Calculations on the sodium indium selenide NaIn2Se2 [#166] (spin-orbit: if heavy) with r2SCAN meta-GGA yield a minimum over directions of the phonon-limited resistivity ρ at 300 K (r2SCAN, with SOC correction if any) of 85.46 μΩ-cm, a maximum-to-minimum directional resistivity ratio from r2SCAN with any spin-orbit coupling correction of 6.51, a phonon contribution to the resistivity at 77 K from Ziman's formula with the r2SCAN functional and any spin-orbit coupling (SOC) correction of 26.63 μΩ-cm, a r2SCAN phonon-limited temperature coefficient of resistivity α at 300 K with any correction for spin-orbit coupling of 0.341 % per K, a Drude transport lifetime τtr at T = 300 K of 6.6 fs and an intraband plasma energy at the r2SCAN level of 2.50 eV.
Calculations on intermetallic NbCuGa2 [#123] (spin-orbit: if heavy) with r2SCAN meta-GGA yield a minimum over directions of the phonon-limited resistivity ρ at 300 K (r2SCAN, with SOC correction if any) of 7.83 μΩ-cm, a maximum-to-minimum directional resistivity ratio from r2SCAN with any spin-orbit coupling correction of 1.10, a phonon contribution to the resistivity at 77 K from Ziman's formula with the r2SCAN functional and any spin-orbit coupling (SOC) correction of 1.16 μΩ-cm, a r2SCAN phonon-limited temperature coefficient of resistivity α at 300 K with any correction for spin-orbit coupling of 0.368 % per K, an electron transport relaxation time τtr at 300 K (Drude model, r2SCAN, incl. any SOC correction) of 23.2 fs and a plasma frequency ωp (r²SCAN, with any spin-orbit correction) of 5.04 eV.
With r2SCAN meta-GGA, we obtain for intermetallic NiCu3Zn2 [#47] (spin-orbit: if heavy) a minimum over directions of the phonon-limited resistivity ρ at 300 K (r2SCAN, with SOC correction if any) of 3.21 μΩ-cm, a maximum-to-minimum directional resistivity ratio from r2SCAN with any spin-orbit coupling correction of 1.52, a Ziman resistivity ρe-ph at T = 77 K of 0.63 μΩ-cm, a r2SCAN phonon-limited temperature coefficient of resistivity α at 300 K with any correction for spin-orbit coupling of 0.361 % per K, an electron transport relaxation time τtr at 300 K (Drude model, r2SCAN, incl. any SOC correction) of 21.8 fs and a plasma frequency ωp (r²SCAN, with any spin-orbit correction) of 7.41 eV.
Calculations on the scandium sulfide Sc3S4 [#139] with r2SCAN meta-GGA yield a minimum over directions of the phonon-limited resistivity ρ at 300 K (r2SCAN, with SOC correction if any) of 24.32 μΩ-cm.
Calculations on the scandium aluminum boride ScAlB4 [#65] (spin-orbit: if heavy) with r2SCAN meta-GGA yield a minimum over directions of the phonon-limited resistivity ρ at 300 K (r2SCAN, with SOC correction if any) of 7.10 μΩ-cm, a maximum-to-minimum directional resistivity ratio from r2SCAN with any spin-orbit coupling correction of 2.92, a phonon contribution to the resistivity at 77 K from Ziman's formula with the r2SCAN functional and any spin-orbit coupling (SOC) correction of 0.54 μΩ-cm, a temperature coefficient of the phonon-limited resistivity at 300 K of 0.533 % per K, an electron transport relaxation time τtr at 300 K (Drude model, r2SCAN, incl. any SOC correction) of 20.8 fs and a plasma frequency ωp (r²SCAN, with any spin-orbit correction) of 4.35 eV.
With r2SCAN meta-GGA, we obtain for the scandium beryllium silicide ScBeSi [#194] (spin-orbit: if heavy) a minimum over directions of the phonon-limited resistivity ρ at 300 K (r2SCAN, with SOC correction if any) of 12.96 μΩ-cm, a maximum-to-minimum directional resistivity ratio from r2SCAN with any spin-orbit coupling correction of 1.35, a Ziman resistivity ρe-ph at T = 77 K of 0.91 μΩ-cm, a r2SCAN phonon-limited temperature coefficient of resistivity α at 300 K with any correction for spin-orbit coupling of 0.433 % per K, an electron transport relaxation time τtr at 300 K (Drude model, r2SCAN, incl. any SOC correction) of 15.3 fs and a plasma frequency ωp (r²SCAN, with any spin-orbit correction) of 4.75 eV.
With r2SCAN meta-GGA, we obtain for Ca7YPd8 [Pm-3m] (spin-orbit: if heavy) a minimum over directions of the phonon-limited resistivity ρ at 300 K (r2SCAN, with SOC correction if any) of 8.22 μΩ-cm, a maximum-to-minimum directional resistivity ratio from r2SCAN with any spin-orbit coupling correction of 1.00, a phonon contribution to the resistivity at 77 K from Ziman's formula with the r2SCAN functional and any spin-orbit coupling (SOC) correction of 1.80 μΩ-cm, a r2SCAN phonon-limited temperature coefficient of resistivity α at 300 K with any correction for spin-orbit coupling of 0.343 % per K, a Drude transport lifetime τtr at T = 300 K of 32.2 fs and an intraband plasma energy at the r2SCAN level of 4.30 eV.
With r2SCAN meta-GGA, we obtain for the niobium gallium silicide NbGaSi [#43] (spin-orbit: if heavy) a minimum over directions of the phonon-limited resistivity ρ at 300 K (r2SCAN, with SOC correction if any) of 20.38 μΩ-cm, a maximum-to-minimum directional resistivity ratio from r2SCAN with any spin-orbit coupling correction of 1.02, a phonon contribution to the resistivity at 77 K from Ziman's formula with the r2SCAN functional and any spin-orbit coupling (SOC) correction of 2.46 μΩ-cm, a r2SCAN phonon-limited temperature coefficient of resistivity α at 300 K with any correction for spin-orbit coupling of 0.381 % per K, an electron transport relaxation time τtr at 300 K (Drude model, r2SCAN, incl. any SOC correction) of 12.4 fs and a plasma frequency ωp (r²SCAN, with any spin-orbit correction) of 4.38 eV.
With r2SCAN meta-GGA, we obtain for intermetallic Cu2Zn2Ga [#164] (spin-orbit: if heavy) a minimum over directions of the phonon-limited resistivity ρ at 300 K (r2SCAN, with SOC correction if any) of 5.54 μΩ-cm, a maximum-to-minimum directional resistivity ratio from r2SCAN with any spin-orbit coupling correction of 1.73, a phonon contribution to the resistivity at 77 K from Ziman's formula with the r2SCAN functional and any spin-orbit coupling (SOC) correction of 1.18 μΩ-cm, a r2SCAN phonon-limited temperature coefficient of resistivity α at 300 K with any correction for spin-orbit coupling of 0.353 % per K, an electron transport relaxation time τtr at 300 K (Drude model, r2SCAN, incl. any SOC correction) of 14.0 fs and a plasma frequency ωp (r²SCAN, with any spin-orbit correction) of 7.37 eV.
With r2SCAN meta-GGA, we obtain for the magnesium aluminum oxide Mg2Al7O [#166] (spin-orbit: if heavy) a minimum over directions of the phonon-limited resistivity ρ at 300 K (r2SCAN, with SOC correction if any) of 5.10 μΩ-cm, a maximum-to-minimum directional resistivity ratio from r2SCAN with any spin-orbit coupling correction of 10.45, a phonon contribution to the resistivity at 77 K from Ziman's formula with the r2SCAN functional and any spin-orbit coupling (SOC) correction of 0.76 μΩ-cm, a r2SCAN phonon-limited temperature coefficient of resistivity α at 300 K with any correction for spin-orbit coupling of 0.394 % per K, an electron transport relaxation time τtr at 300 K (Drude model, r2SCAN, incl. any SOC correction) of 12.5 fs and a plasma frequency ωp (r²SCAN, with any spin-orbit correction) of 7.32 eV.
Calculations on intermetallic LiPd2Be15 [#156] with r2SCAN meta-GGA yield a minimum over directions of the phonon-limited resistivity ρ at 300 K (r2SCAN, with SOC correction if any) of 16.04 μΩ-cm.
With r2SCAN meta-GGA, we obtain for Ni2InAs [Pmmn] (spin-orbit: if heavy) a minimum over directions of the phonon-limited resistivity ρ at 300 K (r2SCAN, with SOC correction if any) of 10.07 μΩ-cm, a maximum-to-minimum directional resistivity ratio from r2SCAN with any spin-orbit coupling correction of 2.60, a phonon contribution to the resistivity at 77 K from Ziman's formula with the r2SCAN functional and any spin-orbit coupling (SOC) correction of 3.05 μΩ-cm, a r2SCAN phonon-limited temperature coefficient of resistivity α at 300 K with any correction for spin-orbit coupling of 0.353 % per K, an electron transport relaxation time τtr at 300 K (Drude model, r2SCAN, incl. any SOC correction) of 9.8 fs and a plasma frequency ωp (r²SCAN, with any spin-orbit correction) of 5.50 eV.
With r2SCAN meta-GGA, we obtain for the magnesium indium nitride Mg2InN [#164] (spin-orbit: if heavy) a minimum over directions of the phonon-limited resistivity ρ at 300 K (r2SCAN, with SOC correction if any) of 17.01 μΩ-cm, a maximum-to-minimum directional resistivity ratio from r2SCAN with any spin-orbit coupling correction of 4.41, a phonon contribution to the resistivity at 77 K from Ziman's formula with the r2SCAN functional and any spin-orbit coupling (SOC) correction of 4.82 μΩ-cm, a r2SCAN phonon-limited temperature coefficient of resistivity α at 300 K with any correction for spin-orbit coupling of 0.351 % per K, an electron transport relaxation time τtr at 300 K (Drude model, r2SCAN, incl. any SOC correction) of 6.6 fs and a plasma frequency ωp (r²SCAN, with any spin-orbit correction) of 5.68 eV.
Calculations on the rhodium palladium silicide Rh2PdSi [#62] (spin-orbit: if heavy) with r2SCAN meta-GGA yield a minimum over directions of the phonon-limited resistivity ρ at 300 K (r2SCAN, with SOC correction if any) of 26.28 μΩ-cm, a maximum-to-minimum directional resistivity ratio from r2SCAN with any spin-orbit coupling correction of 1.25, a phonon contribution to the resistivity at 77 K from Ziman's formula with the r2SCAN functional and any spin-orbit coupling (SOC) correction of 4.46 μΩ-cm, a r2SCAN phonon-limited temperature coefficient of resistivity α at 300 K with any correction for spin-orbit coupling of 0.365 % per K, an electron transport relaxation time τtr at 300 K (Drude model, r2SCAN, incl. any SOC correction) of 14.6 fs and a plasma frequency ωp (r²SCAN, with any spin-orbit correction) of 3.43 eV.
Calculations on oP10-CrB4 with r2SCAN meta-GGA yield a minimum over directions of the phonon-limited resistivity ρ at 300 K (r2SCAN, with SOC correction if any) of 10.91 μΩ-cm.
Calculations on the strontium silver silicide SrAg2Si2 [#139] (spin-orbit: if heavy) with r2SCAN meta-GGA yield a minimum over directions of the phonon-limited resistivity ρ at 300 K (r2SCAN, with SOC correction if any) of 7.68 μΩ-cm, a maximum-to-minimum directional resistivity ratio from r2SCAN with any spin-orbit coupling correction of 1.58, a phonon contribution to the resistivity at 77 K from Ziman's formula with the r2SCAN functional and any spin-orbit coupling (SOC) correction of 1.43 μΩ-cm, a r2SCAN phonon-limited temperature coefficient of resistivity α at 300 K with any correction for spin-orbit coupling of 0.377 % per K, an electron transport relaxation time τtr at 300 K (Drude model, r2SCAN, incl. any SOC correction) of 16.8 fs and a plasma frequency ωp (r²SCAN, with any spin-orbit correction) of 5.36 eV.
With r2SCAN meta-GGA, we obtain for fluorite-type CoSi2 [Fm-3m] (spin-orbit: if heavy) a minimum over directions of the phonon-limited resistivity ρ at 300 K (r2SCAN, with SOC correction if any) of 9.01 μΩ-cm, a maximum-to-minimum directional resistivity ratio from r2SCAN with any spin-orbit coupling correction of 1.00, a phonon contribution to the resistivity at 77 K from Ziman's formula with the r2SCAN functional and any spin-orbit coupling (SOC) correction of 0.74 μΩ-cm, a r2SCAN phonon-limited temperature coefficient of resistivity α at 300 K with any correction for spin-orbit coupling of 0.419 % per K, an electron transport relaxation time τtr at 300 K (Drude model, r2SCAN, incl. any SOC correction) of 12.6 fs and a plasma frequency ωp (r²SCAN, with any spin-orbit correction) of 6.55 eV.
Calculations on intermetallic Mg2Cu3Zn [#166] (spin-orbit: if heavy) with r2SCAN meta-GGA yield a minimum over directions of the phonon-limited resistivity ρ at 300 K (r2SCAN, with SOC correction if any) of 4.15 μΩ-cm, a maximum-to-minimum directional resistivity ratio from r2SCAN with any spin-orbit coupling correction of 1.30, a phonon contribution to the resistivity at 77 K from Ziman's formula with the r2SCAN functional and any spin-orbit coupling (SOC) correction of 0.72 μΩ-cm, a r2SCAN phonon-limited temperature coefficient of resistivity α at 300 K with any correction for spin-orbit coupling of 0.366 % per K, an electron transport relaxation time τtr at 300 K (Drude model, r2SCAN, incl. any SOC correction) of 17.2 fs and a plasma frequency ωp (r²SCAN, with any spin-orbit correction) of 7.62 eV.
With r2SCAN meta-GGA, we obtain for intermetallic Ti2FeRu [#225] (spin-orbit: if heavy) a minimum over directions of the phonon-limited resistivity ρ at 300 K (r2SCAN, with SOC correction if any) of 6.42 μΩ-cm, a maximum-to-minimum directional resistivity ratio from r2SCAN with any spin-orbit coupling correction of 1.00, a phonon contribution to the resistivity at 77 K from Ziman's formula with the r2SCAN functional and any spin-orbit coupling (SOC) correction of 0.54 μΩ-cm, a r2SCAN phonon-limited temperature coefficient of resistivity α at 300 K with any correction for spin-orbit coupling of 0.403 % per K, a Drude transport lifetime τtr at T = 300 K of 45.8 fs and an intraband plasma energy at the r2SCAN level of 4.08 eV.
Calculations on the calcium gallium nitride Ca3GaN [#221] (spin-orbit: if heavy) with r2SCAN meta-GGA yield a minimum over directions of the phonon-limited resistivity ρ at 300 K (r2SCAN, with SOC correction if any) of 37.01 μΩ-cm, a maximum-to-minimum directional resistivity ratio from r2SCAN with any spin-orbit coupling correction of 1.00, a phonon contribution to the resistivity at 77 K from Ziman's formula with the r2SCAN functional and any spin-orbit coupling (SOC) correction of 6.90 μΩ-cm, a r2SCAN phonon-limited temperature coefficient of resistivity α at 300 K with any correction for spin-orbit coupling of 0.356 % per K, an electron transport relaxation time τtr at 300 K (Drude model, r2SCAN, incl. any SOC correction) of 9.9 fs and a plasma frequency ωp (r²SCAN, with any spin-orbit correction) of 3.65 eV.
With r2SCAN meta-GGA, we obtain for Nb2AsSe [P-6m2] (spin-orbit: if heavy) a minimum over directions of the phonon-limited resistivity ρ at 300 K (r2SCAN, with SOC correction if any) of 13.33 μΩ-cm, a maximum-to-minimum directional resistivity ratio from r2SCAN with any spin-orbit coupling correction of 1.65, a Ziman resistivity ρe-ph at T = 77 K of 2.32 μΩ-cm, a r2SCAN phonon-limited temperature coefficient of resistivity α at 300 K with any correction for spin-orbit coupling of 0.374 % per K, an electron transport relaxation time τtr at 300 K (Drude model, r2SCAN, incl. any SOC correction) of 13.8 fs and a plasma frequency ωp (r²SCAN, with any spin-orbit correction) of 4.42 eV.
Calculations on intermetallic Y6Rh5Cu [#65] with r2SCAN meta-GGA yield a minimum over directions of the phonon-limited resistivity ρ at 300 K (r2SCAN, with SOC correction if any) of 12.92 μΩ-cm.
Calculations on Li2BC [#160] (spin-orbit: if heavy) with r2SCAN meta-GGA yield a minimum over directions of the phonon-limited resistivity ρ at 300 K (r2SCAN, with SOC correction if any) of 5.14 μΩ-cm, a maximum-to-minimum directional resistivity ratio from r2SCAN with any spin-orbit coupling correction of 5.21, a phonon contribution to the resistivity at 77 K from Ziman's formula with the r2SCAN functional and any spin-orbit coupling (SOC) correction of 0.22 μΩ-cm, a r2SCAN phonon-limited temperature coefficient of resistivity α at 300 K with any correction for spin-orbit coupling of 0.527 % per K, an electron transport relaxation time τtr at 300 K (Drude model, r2SCAN, incl. any SOC correction) of 25.2 fs and a plasma frequency ωp (r²SCAN, with any spin-orbit correction) of 5.25 eV.
With r2SCAN meta-GGA, we obtain for the barium nitride Ba2N [#166] a minimum over directions of the phonon-limited resistivity ρ at 300 K (r2SCAN, with SOC correction if any) of 44.56 μΩ-cm.
With r2SCAN meta-GGA, we obtain for intermetallic Pd5Zn2In2 [#123] (spin-orbit: if heavy) a minimum over directions of the phonon-limited resistivity ρ at 300 K (r2SCAN, with SOC correction if any) of 6.62 μΩ-cm, a maximum-to-minimum directional resistivity ratio from r2SCAN with any spin-orbit coupling correction of 2.23, a phonon contribution to the resistivity at 77 K from Ziman's formula with the r2SCAN functional and any spin-orbit coupling (SOC) correction of 2.09 μΩ-cm, a r2SCAN phonon-limited temperature coefficient of resistivity α at 300 K with any correction for spin-orbit coupling of 0.347 % per K, a Drude transport lifetime τtr at T = 300 K of 15.4 fs and an intraband plasma energy at the r2SCAN level of 5.51 eV.
With r2SCAN meta-GGA, we obtain for the nickel aluminum silicide Ni2AlSi3 [#115] (spin-orbit: if heavy) a minimum over directions of the phonon-limited resistivity ρ at 300 K (r2SCAN, with SOC correction if any) of 5.43 μΩ-cm, a maximum-to-minimum directional resistivity ratio from r2SCAN with any spin-orbit coupling correction of 1.02, a phonon contribution to the resistivity at 77 K from Ziman's formula with the r2SCAN functional and any spin-orbit coupling (SOC) correction of 0.44 μΩ-cm, a r2SCAN phonon-limited temperature coefficient of resistivity α at 300 K with any correction for spin-orbit coupling of 0.424 % per K, an electron transport relaxation time τtr at 300 K (Drude model, r2SCAN, incl. any SOC correction) of 23.8 fs and a plasma frequency ωp (r²SCAN, with any spin-orbit correction) of 6.13 eV.
Calculations on the scandium magnesium nitride Sc2Mg7N [#164] (spin-orbit: if heavy) with r2SCAN meta-GGA yield a minimum over directions of the phonon-limited resistivity ρ at 300 K (r2SCAN, with SOC correction if any) of 10.51 μΩ-cm, a maximum-to-minimum directional resistivity ratio from r2SCAN with any spin-orbit coupling correction of 3.96, a phonon contribution to the resistivity at 77 K from Ziman's formula with the r2SCAN functional and any spin-orbit coupling (SOC) correction of 1.44 μΩ-cm, a r2SCAN phonon-limited temperature coefficient of resistivity α at 300 K with any correction for spin-orbit coupling of 0.400 % per K, an electron transport relaxation time τtr at 300 K (Drude model, r2SCAN, incl. any SOC correction) of 17.0 fs and a plasma frequency ωp (r²SCAN, with any spin-orbit correction) of 4.53 eV.
Calculations on the scandium copper silicide Sc2Cu2Si3 [#63] with r2SCAN meta-GGA yield a minimum over directions of the phonon-limited resistivity ρ at 300 K (r2SCAN, with SOC correction if any) of 22.00 μΩ-cm.
With r2SCAN meta-GGA, we obtain for the scandium titanium nitride ScTi3N4 [#221] (spin-orbit: if heavy) a minimum over directions of the phonon-limited resistivity ρ at 300 K (r2SCAN, with SOC correction if any) of 18.77 μΩ-cm, a maximum-to-minimum directional resistivity ratio from r2SCAN with any spin-orbit coupling correction of 1.00, a phonon contribution to the resistivity at 77 K from Ziman's formula with the r2SCAN functional and any spin-orbit coupling (SOC) correction of 1.52 μΩ-cm, a r2SCAN phonon-limited temperature coefficient of resistivity α at 300 K with any correction for spin-orbit coupling of 0.433 % per K, an electron transport relaxation time τtr at 300 K (Drude model, r2SCAN, incl. any SOC correction) of 5.6 fs and a plasma frequency ωp (r²SCAN, with any spin-orbit correction) of 6.79 eV.
With r2SCAN meta-GGA, we obtain for the rhodium indium phosphide Rh2InP [#59] (spin-orbit: if heavy) a minimum over directions of the phonon-limited resistivity ρ at 300 K (r2SCAN, with SOC correction if any) of 11.20 μΩ-cm, a maximum-to-minimum directional resistivity ratio from r2SCAN with any spin-orbit coupling correction of 2.29, a phonon contribution to the resistivity at 77 K from Ziman's formula with the r2SCAN functional and any spin-orbit coupling (SOC) correction of 2.81 μΩ-cm, a r2SCAN phonon-limited temperature coefficient of resistivity α at 300 K with any correction for spin-orbit coupling of 0.356 % per K, an electron transport relaxation time τtr at 300 K (Drude model, r2SCAN, incl. any SOC correction) of 11.8 fs and a plasma frequency ωp (r²SCAN, with any spin-orbit correction) of 5.27 eV.
With r2SCAN meta-GGA, we obtain for Nb5PS4 [#187] (spin-orbit: if heavy) a minimum over directions of the phonon-limited resistivity ρ at 300 K (r2SCAN, with SOC correction if any) of 17.18 μΩ-cm, a maximum-to-minimum directional resistivity ratio from r2SCAN with any spin-orbit coupling correction of 1.40, a Ziman resistivity ρe-ph at T = 77 K of 2.20 μΩ-cm, a r2SCAN phonon-limited temperature coefficient of resistivity α at 300 K with any correction for spin-orbit coupling of 0.397 % per K, an electron transport relaxation time τtr at 300 K (Drude model, r2SCAN, incl. any SOC correction) of 9.5 fs and a plasma frequency ωp (r²SCAN, with any spin-orbit correction) of 4.92 eV.
Calculations on the magnesium nitride Mg2N [#166] (spin-orbit: if heavy) with r2SCAN meta-GGA yield a minimum over directions of the phonon-limited resistivity ρ at 300 K (r2SCAN, with SOC correction if any) of 21.87 μΩ-cm, a maximum-to-minimum directional resistivity ratio from r2SCAN with any spin-orbit coupling correction of 1.38, a phonon contribution to the resistivity at 77 K from Ziman's formula with the r2SCAN functional and any spin-orbit coupling (SOC) correction of 2.60 μΩ-cm, a r2SCAN phonon-limited temperature coefficient of resistivity α at 300 K with any correction for spin-orbit coupling of 0.404 % per K, an electron transport relaxation time τtr at 300 K (Drude model, r2SCAN, incl. any SOC correction) of 11.0 fs and a plasma frequency ωp (r²SCAN, with any spin-orbit correction) of 4.29 eV.